Relaxed structures from a DFT study of F on C's site next to Ge on Si's site in SiC (P63mc); 4H polytype, on the hexagonal site of Si and the quasi-cubic site of C

They can include metastable forms, forms that only their symmetry keeps from distorting, and reference structures, such as a clean host or a free molecule. Many lattices were held, and may come from another functional. Learned potentials proposed many of the starting structures, and made any amorphous part.

A supercell with the defect (79 C, 1 F, 1 Ge and 79 Si atoms, net moment 1 μB), relaxed in HSE06:
160
Lattice="-6.1558 10.6622 0 7.6948 -2.6655 -10.0772 -12.3116 -5.3311 0" pbc="T T T"
Si -0.002 -5.337 -10.073
Si -4.619 -2.674 -10.073
Si -1.544 -2.677 -10.071
Si -3.077 0 -10.071
Si -0.003 0.001 -10.075
Si -4.608 2.665 -10.071
Si -1.533 2.677 -10.073
F -10.33 2.337 -8.833
C -3.11 -5.409 -8.198
C -6.246 -5.292 -8.209
C -7.696 -2.663 -8.188
C -4.621 -2.682 -8.185
C -1.558 -2.692 -8.184
C 1.522 -2.661 -8.189
C 4.576 -2.631 -8.19
C -9.227 -0.058 -8.229
C -6.13 -0.015 -8.199
C -3.071 0.005 -8.184
C -0.017 0.002 -8.188
C 3.037 0.023 -8.192
C -7.635 2.686 -8.222
C -4.595 2.665 -8.185
C -1.521 2.701 -8.186
C 1.528 2.691 -8.187
C -6.159 5.326 -8.185
C -3.076 5.345 -8.189
C 0.039 5.452 -8.185
Si -3.109 -3.609 -7.564
Si -0.011 -3.563 -7.563
Si -6.172 -3.55 -7.555
Si -7.676 -0.884 -7.552
Si -4.607 -0.899 -7.564
Si -1.55 -0.9 -7.563
Si 1.518 -0.882 -7.566
Si 4.562 -0.856 -7.566
Si -6.138 1.756 -7.55
Si -3.062 1.791 -7.559
Si -0.001 1.787 -7.565
Si 3.067 1.8 -7.563
Si -7.704 4.428 -7.56
Si -4.614 4.439 -7.559
Si -1.516 4.494 -7.562
Si 1.536 4.478 -7.563
Si -3.095 7.117 -7.562
Ge -4.782 -6.36 -7.471
Si -0.04 7.256 -7.456
Si -8.779 1.514 -7.397
C -7.699 -6.216 -5.668
C -6.164 -3.557 -5.657
C -3.091 -3.572 -5.671
C -9.239 -3.548 -5.668
C -10.774 -0.872 -5.667
C -7.697 -0.897 -5.653
C -4.619 -0.893 -5.665
C -1.545 -0.894 -5.67
C 1.534 -0.889 -5.672
C -6.146 1.78 -5.654
C -3.073 1.779 -5.663
C -0.001 1.781 -5.671
C -7.702 4.435 -5.659
C -4.616 4.444 -5.662
C -1.534 4.452 -5.666
C -6.162 7.103 -5.67
C -3.078 7.11 -5.671
C -12.331 1.783 -5.597
C -9.233 1.777 -5.626
C -10.787 4.451 -5.53
Si -1.553 -2.677 -5.064
Si -0.005 0.001 -5.062
Si 3.077 0.003 -5.057
Si 1.538 2.679 -5.059
Si -4.617 7.992 -5.062
Si -6.171 -5.32 -5.004
Si -7.698 -2.668 -5.033
Si -4.622 -2.671 -5.043
Si -12.313 0.001 -5.023
Si -9.23 -0.014 -5.011
Si -6.157 -0.001 -5.039
Si -3.081 -0.001 -5.049
Si -13.867 2.677 -5.019
Si -10.781 2.667 -4.992
Si -7.678 2.67 -5.011
Si -4.61 2.669 -5.036
Si -1.537 2.671 -5.05
Si -9.233 5.33 -5.014
Si -6.159 5.329 -5.044
Si -3.076 5.335 -5.046
C -9.221 -5.335 -3.174
C -10.772 -2.652 -3.175
C -4.619 -2.668 -3.151
C -3.08 -0.001 -3.156
C 0.003 -0.005 -3.169
C -1.537 2.666 -3.156
C -6.157 5.33 -3.152
C -3.072 5.328 -3.158
C -7.711 7.985 -3.183
C -4.605 7.983 -3.182
C -7.697 -2.669 -3.143
C -12.309 -0.005 -3.138
C -9.234 -0.005 -3.13
C -6.156 -0.001 -3.146
C -13.853 2.668 -3.137
C -10.767 2.655 -3.114
C -7.692 2.667 -3.13
C -4.615 2.667 -3.147
C -12.319 5.334 -3.125
C -9.226 5.332 -3.127
Si -10.743 -4.427 -2.591
Si -6.158 8.845 -2.601
Si -7.692 -4.441 -2.512
Si -12.31 -1.78 -2.52
Si -9.233 -1.782 -2.513
Si -6.156 -1.778 -2.517
Si -3.079 -1.778 -2.529
Si -13.849 0.886 -2.517
Si -10.772 0.882 -2.497
Si -7.692 0.887 -2.51
Si -4.617 0.891 -2.52
Si -1.545 0.891 -2.548
Si -15.391 3.555 -2.528
Si -12.31 3.555 -2.506
Si -9.231 3.556 -2.5
Si -6.152 3.558 -2.513
Si -3.077 3.555 -2.523
Si -10.771 6.22 -2.511
Si -7.692 6.222 -2.514
Si -4.611 6.211 -2.532
C -10.728 -4.43 -0.723
C -6.15 8.831 -0.741
C -12.312 -1.786 -0.623
C -9.239 -1.788 -0.617
C -6.157 -1.777 -0.621
C -13.848 0.882 -0.625
C -10.772 0.883 -0.608
C -7.697 0.887 -0.616
C -4.611 0.892 -0.623
C -1.514 0.873 -0.624
C -3.077 3.547 -0.632
C -15.386 3.551 -0.632
C -12.307 3.554 -0.616
C -9.232 3.561 -0.609
C -6.159 3.561 -0.62
C -13.84 6.219 -0.623
C -10.767 6.224 -0.618
C -7.689 6.238 -0.614
C -4.607 6.206 -0.638
C -9.232 8.891 -0.63
Si 0.067 -0.048 -0.341
Si -10.782 -2.689 -0.007
Si -6.157 -0.001 0
Si -3.077 -0.003 0
Si -13.843 2.657 -0.001
Si -4.623 2.671 -0.003
Si -1.542 2.666 -0.001
Si -15.375 5.331 -0.024
Si -6.154 5.34 0.001
Si -3.074 5.325 0.001
Si -10.772 8 -0.001
Si -7.686 8.024 -0.009
Si -4.613 7.979 -0.033
